O diffusion along the (10-11)[1-210] symmetric tilt grain boundary in hcp Ru was studied in RPBE (remark: the same calculation in r2SCAN missed its lab check), where its Q ∥ [1$\bar{2}$10] (incl. any defect formation) equals 0.83 eV, its Q ∥ [10$\bar{1}$$\bar{2}$] (incl. any defect formation) equals 1.65 eV, its change in diffusion activation energy from bulk to boundary (direction of lowest activation energy) equals -0.15 eV and its minimum Q$_{gb}$ plus segregation energy, relative to lattice diffusion equals -0.93 eV.

The band of the Ge-Cl stretch of Cl bonded to Ge (one mode per cell) at the reacting site before the step Cl* + H* → HCl(g) (at neighbouring atoms of two dimers in one row (Ge-Cl and Ge-H)) on otherwise uncovered (001) face of silicon in its 2×1 reconstruction (cell covering 2.4 square nanometres) was studied in PBEsol (remark: not checked against measurements; rough, from few k-points), where its IR intensity per cell summed over both in-plane directions equals 25 km/mol.

Within r2SCAN, an O atom (bonded to 3 Ga at 1.83 to 1.96 Å) in amorphous indium-gallium oxide (1:1 In:Ga) (no defects, quench #3) (remark: such values missed their lab check; a learned potential made the glass) is found to have a ¹⁷O quadrupolar coupling constant C_Q of 5.93 MHz and a η (EFG) of 0.17.

Within detailed balance with unit sticking on rev-vdW-DF2, adsorbed SiCl$_3$N(CH$_3$)$_2$ on Co/Si-terminated CoSi(100) (remark: this method missed its lab check on binding energies; an adsorbed state has a lower form, perhaps behind a barrier) is found to have a log10 of the rate constant for desorption in s⁻¹ at 200 °C of 7.7, a log10 of the rate constant for desorption in s⁻¹ at 300 °C of 9.4 and a log10 of the rate constant for desorption in s⁻¹ at 400 °C of 10.5.

Within transition-state theory on RPBE//r2SCAN+rVV10, the etch step (*O)2SiCl2 + HF(g) → (*O)SiCl2F + *OH (HF breaking the Si-O back bond; once the site has reacted with 1 HCl) on α-cristobalite SiO2(101) with 4.9 single silanols per nm² (1.63 nm² cell) (remark: r2SCAN+rVV10 missed its lab check on barriers) is found to have a log10 of the reaction rate per free site in s⁻¹ from the gas phase at 1 Torr and 25 °C of -20.8, a log10 of the reaction rate per free site in s⁻¹ from the gas phase at 1 Torr and 250 °C of -11.0, a log10 of the reaction rate per free site in s⁻¹ from the gas phase at 1 Torr and 600 °C of -5.6, a base-10 logarithm of the first-order rate constant in s⁻¹ for reaction of the adsorbed reactant at 25 °C of -15.9, a base-10 logarithm of the first-order rate constant in s⁻¹ for reaction of the adsorbed reactant at 250 °C of -3.9 and a base-10 logarithm of the first-order rate constant in s⁻¹ for reaction of the adsorbed reactant at 600 °C of 2.4.

Within LDA, Ge-doped monoclinic Hf$_{0.25}$Zr$_{0.75}$O$_2$ (P21/c) with 3.12% of cation sites substituted (fully relaxed, single Zr$_{24}$Hf$_7$GeO$_{64}$ SQS) is found to have a mean static k value at fixed strain of 19.0, a smallest principal static relative permittivity, strain-clamped of 15.7, an intermediate principal static dielectric constant at constant strain of 19.6 and a largest principal low-frequency dielectric constant, clamped (fixed strain) of 21.7.

Ti(2 ML)/Ta(110) (pseudomorphic) was studied in r2SCAN+rVV10 (remark: the added element's arrangement is assumed), where its vacuum work function equals 4.11 eV.

Within ωB97M-V//r2SCAN+rVV10, the reaction Ni* + 2 Cl* + Hhfac(g) → NiCl(hfac)(g) + HCl(g) at the added Ni atom (originally bonded to 4 Cl) on NiCl$_2$(10$\bar{1}$4) + 1 NiCl$_2$ unit (simulation cell with a 1.44 nm² cross-section parallel to the surface) (remark: r2SCAN+rVV10 missed its lab check on which materials etch) is found to have a ΔE$_{overall}$ per atom removed of 1.20 eV.

dissociative electron attachment to gas-phase RuCl2Br yielding RuCl2⁻ + Br was studied in B2GP-PLYP-D3(BJ)//ωB97X-D3(BJ) (remark: not checked against measurements), where its thermochemical threshold E$_{th}$(0 K) equals -0.67 eV.

the intermediate in the aqueous cleavage of the B-O bond of B(OH)2-OSi(OH)3 (a cluster model of borosilicate glass) by NH2O⁻ (3 further explicit waters, etchant at 1 mol/L, associative path; at this point: adduct) was studied in ωB97M-V/SMD//B3LYP-D4, where its WBI(B–O_leaving) equals 0.75, its IAO net charge q(B) of the central atom equals 0.87 e and its IAO atomic charge on the departing O atom equals -0.90 e.

a regular Si-Ge bond near the interface of SiO2 on Ge(001) (0.2 Å into the amorphous SiO2 from interface 2, total charge 0, reaction: Si-Ge + H2 → Si-H + H-Ge) was studied in RPBE + transition-state theory with a kT/h prefactor (remark: one path at one site in one model; the reactants have a lower arrangement; not checked against measurements), where its lg(k$_f$/s⁻¹), ZPE-corrected, at 125 °C equals -13.1 and its lg(k$_f$/s⁻¹), ZPE-corrected, at 400 °C equals -2.2.

the surface reaction SiFI2* → SiI2* + F* on the Ni-terminated δ-Ni2Si(100) surface (axes b < a < c) was studied in RPBE//rev-vdW-DF2, where its E$_{TS}$ − E$_{IS}$, with the adsorbed reactant as initial state equals 1.52 eV.

Within transition-state theory on HSE06-D3(BJ)//r2SCAN+rVV10, H2O adsorbed on a full inhibitor layer of butylphosphonic acid (bound by BuPO3H2 + OH* → PC4H10O3* + H2O; 4.5 per nm²) on m-ZrO$_2$($\bar{1}$11) hydroxylated with 4.5 bridging OH nm⁻² (cell footprint 1.33 nm²) (remark: r2SCAN+rVV10 missed its lab check on layers' densities and losses; the reference surface relaxed to a lower form) is found to have a k$_B$ T² d ln k$_{des}$/dT for molecular desorption at 250 °C of 0.24 eV, a common logarithm of k$_{des}$ in s⁻¹ for the molecularly adsorbed species leaving intact at 150 °C of 12.0, a common logarithm of k$_{des}$ in s⁻¹ for the molecularly adsorbed species leaving intact at 250 °C of 12.6 and a common logarithm of k$_{des}$ in s⁻¹ for the molecularly adsorbed species leaving intact at 350 °C of 12.9.

Within HSE06 on r2SCAN geometries, an O atom (bonded to 3 In and 1 Ga at 1.99 to 2.19 Å) in amorphous form of InGaZnO$_4$ (no defects, quench #6) (remark: such values missed their lab check; a learned potential made the glass) is found to have a ¹⁷O quadrupolar coupling constant C_Q of -2.54 MHz.

Within r2SCAN, an O atom (bonded to 2 In, 1 Ga and 1 Zn; 2.81 Å from the defect) at interstitial H (charge +1; as a hydroxyl; nearest metals In at 2.6 Å, Ga at 2.6 Å, In at 2.6 Å, Ga at 2.6 Å and In at 2.9 Å) in amorphous mixed oxide of indium, gallium and zinc in the atomic proportions 2:1:1 (remark: such values missed their lab check; a learned potential made the glass; includes a lasting rearrangement of the glass) is found to have a ¹⁷O quadrupolar coupling constant C_Q of -1.73 MHz and a η (EFG) of 0.45.

the gas-phase dissociative ionization e⁻ + 4-MeC6H4NH2 → C7H8N⁺ (SMILES Cc1ccc([NH])cc1) + H + 2 e⁻ (parent molecule: 4-methylaniline) was studied in CCSD(T)//ωB97X-D3(BJ), where its thermochemical threshold E$_{th}$(0 K) equals 11.40 eV.

A Cl atom (in Cl3Ti; bonded to Ti, and to 2 Mo of the surface; Cl-Ti 2.46 Å, Cl-surface Mo 2.56 to 2.87 Å) of the adsorbed product of the step TiCl4 → TiCl3* + Cl* on bare Mo(110) surface (surface coverage 0.89 nm⁻²) was studied in PBEsol ΔSCF on r2SCAN+rVV10 geometries (remark: its lab check passed, but had no case like this; the product may have lower forms), where its binding energy E$_b$ of the chlorine 2p3/2 level with respect to the Fermi energy after calibration to one experimental line equals 199.29 eV.

Within r2SCAN with semicore states, a Zn atom (bonded to 4 O at 1.90 to 2.05 Å) (the lower in coupling of 2 such) in amorphous indium-zinc oxide (1:3 In:Zn) (no defects, quench #3) (remark: such values missed their lab check; a learned potential made the glass) is found to have a ⁶⁷Zn quadrupole coupling C_Q (eQV_zz/h) of -26.9 MHz.

Within ωB97X-D3(BJ), gaseous Zn(NHMe)2 (name: bis(methylamido)zinc) is found to have a center-to-ligand Zn-N separation of 1.801 Å and an angle N-Zn-N of 180 deg.

The reaction InCH3(g) → InCH3* (adsorption of a growth species) on clean Si(001)-(2×1) surface with As as the topmost atomic layer (cell cross-section 2.36 nm² parallel to the surface) was studied in RPBE//r2SCAN+rVV10 (remark: not checked against measurements), where its adsorption energy E$_{ads}$ (negative if bound) equals -0.37 eV.

A neutral Sc atom on Ga's site in clean GaN(10$\bar{1}$0) surface (cell cross-section 1.32 nm² parallel to the surface) was studied in rev-vdW-DF2//r2SCAN+rVV10 (remark: r2SCAN+rVV10 missed its lab check), where its segregation energy from the sixth atomic layer to the top atomic layer, negative if favourable equals -0.54 eV, its segregation energy from the sixth atomic layer to the second atomic layer, negative if favourable equals -0.16 eV, its segregation energy from the 6th to the 3rd atomic layer, negative if favorable equals -0.08 eV and its segregation energy to the 4th atomic layer from the 6th (negative = energetically favored) equals 0.01 eV.

SiCl* on Ni/Si-terminated NiSi(111) (1.16 nm² of surface per periodic cell) was studied in rev-vdW-DF2, where its eΦ at an adsorbate coverage of 0.9 per nm² equals 5.13 eV, its q$_{Bader}$ per adsorbate (average, 0.9 nm⁻²) equals -0.08 e, its eΦ at an adsorbate coverage of 3.5 per nm² equals 5.28 eV, its q$_{Bader}$ per adsorbate (average, 3.5 nm⁻²) equals -0.05 e, its eΦ at an adsorbate coverage of 6.9 per nm² equals 5.63 eV and its q$_{Bader}$ per adsorbate (average, 6.9 nm⁻²) equals 0.03 e.

W-substitutional Co in freestanding ML 2H-WS$_2$ was studied in r2SCAN+rVV10 + spin-orbit coupling (remark: such values missed their lab check), where its trap level E$_t$ − E$_v$ (−/2−) equals 2.06 eV, its trap depth E$_c$ − E$_t$ (−/2−) equals -0.35 eV and its absolute (-1/-2) transition level (vacuum level = 0) equals -3.66 eV.

Within scalar-relativistic r2SCAN, an isolated neutral B–Ne atom pair (most stable electronic state found within the spin-unrestricted approach) is found to have a number of excess majority-spin electrons at a distance of 0.6 Å of 1, a number of excess majority-spin electrons at a distance of 0.7 Å of 1, a number of excess majority-spin electrons at a distance of 0.8 Å of 1, a number of excess majority-spin electrons at a distance of 0.9 Å of 1, a number of excess majority-spin electrons at a distance of 1 Å of 1 and a number of excess majority-spin electrons at a distance of 1.1 Å of 1.